At the r²SCAN+rVV10 level, MgAl2Se4 (space group I-4) shows an energy above hull of 0.0 meV/atom, a cohesive energy of 4.02 eV/atom and a density of 3.72 g/cm³.

According to r²SCAN+rVV10, RbCeZnSe3 (space group Cmcm) has a band centre from the valence band top (filled shells, Zn 3d) of -7.73 eV, an electrons per atom (filled shells, Se 4p) of 4.9 and a band centre from the valence band top (filled shells, Se 4p) of -2.94 eV.

According to r²SCAN+rVV10, (O2)Sb(Cl2)F6 (space group P-1) has a sizes of spin moments (with spin-orbit coupling, O) of 0.36 μB.

At the r²SCAN level, Y3Ag2Ga4 (space group C2/m) shows a wavelength (dip in reflectance) of 410 nm and a reflectance (dip in reflectance) of 45 %.